DFT results

Formula & Space group & Case & Method & Result \\
\hline
ZnScMg & No. 129 & - & DFT-PBEsol & elastic constant C$_{33}$ 87.09 GPa; elastic constant C$_{44}$ 61.36 GPa; VRH Poisson's ratio 0.217; longitudinal wave velocity of the polycrystalline aggregate 5.402 km/s; transverse sound velocity v$_{t}$ of the polycrystalline aggregate 3.248 km/s; Debye temperature from elastic constants 398.1 K \\
PdFr$_{2}$H$_{4}$ & No. 139 & - & DFT-r2SCAN & elastic constant C$_{33}$ 24.64 GPa; elastic constant C$_{44}$ 5.29 GPa; VRH Poisson's ratio 0.330; longitudinal wave velocity of the polycrystalline aggregate 1.885 km/s; transverse sound velocity v$_{t}$ of the polycrystalline aggregate 0.950 km/s; Debye temperature from elastic constants 107.0 K \\
Cu$_{4}$W & No. 87 & - & DFT-PBEsol & elastic constant C$_{33}$ 274.1 GPa; elastic constant C$_{44}$ 70.73 GPa; VRH Poisson's ratio 0.410; longitudinal wave velocity of the polycrystalline aggregate 4.610 km/s; transverse sound velocity v$_{t}$ of the polycrystalline aggregate 1.796 km/s; Debye temperature from elastic constants 262.9 K \\
Zr2GeAs3 & P-4m2 & - & DFT-PBEsol & elastic constant C$_{33}$ 234.2 GPa; elastic constant C$_{44}$ 28.19 GPa; VRH Poisson's ratio 0.305; longitudinal wave velocity of the polycrystalline aggregate 5.172 km/s; transverse sound velocity v$_{t}$ of the polycrystalline aggregate 2.739 km/s; Debye temperature from elastic constants 344.7 K \\
Ca2Ir4GaSi3 & P-4m2 & - & DFT-PBEsol & elastic constant C$_{33}$ 232.3 GPa; elastic constant C$_{44}$ 51.36 GPa; VRH Poisson's ratio 0.346; longitudinal wave velocity of the polycrystalline aggregate 4.885 km/s; transverse sound velocity v$_{t}$ of the polycrystalline aggregate 2.372 km/s; Debye temperature from elastic constants 309.9 K \\
Bi$_{2}$SrS$_{4}$ & No. 166 & keeping the CaBi$_{2}$S$_{4}$ lattice & rev-vdW-DF2 & elastic constant C$_{33}$ 64.19 GPa; elastic constant C$_{44}$ 35.34 GPa; VRH Poisson's ratio 0.271 \\
CaSnCl6 & R-3 & on the lattice of CaTiCl6 & DFT-r2SCAN & elastic constant C$_{33}$ 55.43 GPa; elastic constant C$_{44}$ 22.68 GPa; VRH Poisson's ratio 0.286; longitudinal wave velocity of the polycrystalline aggregate 4.157 km/s; transverse sound velocity v$_{t}$ of the polycrystalline aggregate 2.275 km/s; Debye temperature from elastic constants 257.4 K \\
Pb$_{2}$Hf$_{3}$ & No. 127 & - & DFT-PBEsol & elastic constant C$_{33}$ 153.0 GPa; elastic constant C$_{44}$ 73.10 GPa; VRH Poisson's ratio 0.306; longitudinal wave velocity of the polycrystalline aggregate 3.584 km/s; transverse sound velocity v$_{t}$ of the polycrystalline aggregate 1.895 km/s; Debye temperature from elastic constants 223.1 K \\
PbZrN2 & R-3m & - & DFT-PBEsol & elastic constant C$_{33}$ 318.7 GPa; elastic constant C$_{44}$ 77.85 GPa; VRH Poisson's ratio 0.246; longitudinal wave velocity of the polycrystalline aggregate 5.578 km/s; transverse sound velocity v$_{t}$ of the polycrystalline aggregate 3.237 km/s; Debye temperature from elastic constants 438.6 K \\
Ni$_{2}$PtSi$_{4}$ & No. 166 & - & DFT-PBEsol & elastic constant C$_{33}$ 389.4 GPa; elastic constant C$_{44}$ 86.08 GPa; VRH Poisson's ratio 0.328; longitudinal wave velocity of the polycrystalline aggregate 6.057 km/s; transverse sound velocity v$_{t}$ of the polycrystalline aggregate 3.064 km/s; Debye temperature from elastic constants 429.5 K \\
Pd$_{3}$ScCd$_{2}$ & No. 123 & keeping the Mg$_{2}$ScPd$_{3}$ lattice & DFT-r2SCAN & elastic constant C$_{33}$ 152.3 GPa; elastic constant C$_{44}$ 69.21 GPa; VRH Poisson's ratio 0.421; longitudinal wave velocity of the polycrystalline aggregate 4.353 km/s; transverse sound velocity v$_{t}$ of the polycrystalline aggregate 1.609 km/s; Debye temperature from elastic constants 213.6 K \\
AlAgTi & No. 194 & - & DFT-HSE06 & elastic constant C$_{33}$ 196.1 GPa; elastic constant C$_{44}$ 49.71 GPa; VRH Poisson's ratio 0.274; longitudinal wave velocity of the polycrystalline aggregate 5.778 km/s; transverse sound velocity v$_{t}$ of the polycrystalline aggregate 3.223 km/s; Debye temperature from elastic constants 419.5 K \\
AuZrSc$_{4}$ & No. 123 & - & DFT-PBEsol & elastic constant C$_{33}$ 94.25 GPa; elastic constant C$_{44}$ 49.78 GPa; VRH Poisson's ratio 0.299; longitudinal wave velocity of the polycrystalline aggregate 4.359 km/s; transverse sound velocity v$_{t}$ of the polycrystalline aggregate 2.332 km/s; Debye temperature from elastic constants 276.8 K \\
InTlF$_{6}$ & No. 148 & - & DFT-PBEsol & elastic constant C$_{33}$ 53.17 GPa; elastic constant C$_{44}$ 31.39 GPa; VRH Poisson's ratio 0.143; longitudinal wave velocity of the polycrystalline aggregate 2.591 km/s; transverse sound velocity v$_{t}$ of the polycrystalline aggregate 1.672 km/s; Debye temperature from elastic constants 218.5 K \\
CdGeTeO$_{6}$ & No. 149 & - & DFT-HSE06 & elastic constant C$_{33}$ 151.2 GPa; elastic constant C$_{44}$ 39.52 GPa; VRH Poisson's ratio 0.307; longitudinal wave velocity of the polycrystalline aggregate 5.868 km/s; transverse sound velocity v$_{t}$ of the polycrystalline aggregate 3.097 km/s; Debye temperature from elastic constants 450.1 K \\
Al$_{3}$Co$_{2}$Ta & No. 123 & - & DFT-PBEsol & elastic constant C$_{33}$ 257.6 GPa; elastic constant C$_{44}$ 142.3 GPa; VRH Poisson's ratio 0.254; longitudinal wave velocity of the polycrystalline aggregate 6.321 km/s; transverse sound velocity v$_{t}$ of the polycrystalline aggregate 3.630 km/s; Debye temperature from elastic constants 511.6 K \\
TaCoGe2 & P4/nmm & - & DFT-r2SCAN & elastic constant C$_{33}$ 270.2 GPa; elastic constant C$_{44}$ 122.8 GPa; VRH Poisson's ratio 0.256; longitudinal wave velocity of the polycrystalline aggregate 5.396 km/s; transverse sound velocity v$_{t}$ of the polycrystalline aggregate 3.090 km/s; Debye temperature from elastic constants 418.7 K \\
Cr$_{7}$V & No. 139 & pressurized to 6 GPa & DFT-HSE06 & elastic constant C$_{33}$ 597.9 GPa; elastic constant C$_{44}$ 103.8 GPa; VRH Poisson's ratio 0.302; longitudinal wave velocity of the polycrystalline aggregate 8.019 km/s; transverse sound velocity v$_{t}$ of the polycrystalline aggregate 4.271 km/s; Debye temperature from elastic constants 637.5 K \\
Zr$_{3}$Te & No. 82 & - & DFT-r2SCAN & elastic constant C$_{33}$ 191.9 GPa; elastic constant C$_{44}$ 35.35 GPa; VRH Poisson's ratio 0.331; longitudinal wave velocity of the polycrystalline aggregate 4.809 km/s; transverse sound velocity v$_{t}$ of the polycrystalline aggregate 2.416 km/s; Debye temperature from elastic constants 283.7 K \\
GaIn$_{6}$As$_{7}$ & No. 146 & keeping the In$_{6}$GaP$_{7}$ lattice & DFT-r2SCAN & elastic constant C$_{33}$ 150.6 GPa; elastic constant C$_{44}$ 26.70 GPa; VRH Poisson's ratio 0.352; longitudinal wave velocity of the polycrystalline aggregate 4.683 km/s; transverse sound velocity v$_{t}$ of the polycrystalline aggregate 2.238 km/s; Debye temperature from elastic constants 256.7 K \\
Ti4InSnC2 & P-6m2 & - & DFT-r2SCAN & elastic constant C$_{33}$ 272.9 GPa; elastic constant C$_{44}$ 98.83 GPa; VRH Poisson's ratio 0.204; longitudinal wave velocity of the polycrystalline aggregate 6.714 km/s; transverse sound velocity v$_{t}$ of the polycrystalline aggregate 4.096 km/s; Debye temperature from elastic constants 546.8 K \\
NiCu$_{3}$Zr$_{12}$ & No. 139 & - & DFT-PBEsol & elastic constant C$_{33}$ 147.0 GPa; elastic constant C$_{44}$ 61.02 GPa; VRH Poisson's ratio 0.328; longitudinal wave velocity of the polycrystalline aggregate 4.906 km/s; transverse sound velocity v$_{t}$ of the polycrystalline aggregate 2.482 km/s; Debye temperature from elastic constants 308.4 K \\
TaAlMg$_{2}$O$_{6}$ & No. 146 & keeping the Mg$_{2}$ScTaO$_{6}$ lattice & DFT-PBEsol & elastic constant C$_{33}$ 241.9 GPa; elastic constant C$_{44}$ 61.16 GPa; VRH Poisson's ratio 0.252; longitudinal wave velocity of the polycrystalline aggregate 6.452 km/s; transverse sound velocity v$_{t}$ of the polycrystalline aggregate 3.716 km/s; Debye temperature from elastic constants 553.2 K \\
AuSr$_{2}$P & No. 160 & - & DFT-r2SCAN & elastic constant C$_{33}$ 52.43 GPa; elastic constant C$_{44}$ 15.13 GPa; VRH Poisson's ratio 0.281; longitudinal wave velocity of the polycrystalline aggregate 3.244 km/s; transverse sound velocity v$_{t}$ of the polycrystalline aggregate 1.789 km/s; Debye temperature from elastic constants 187.2 K \\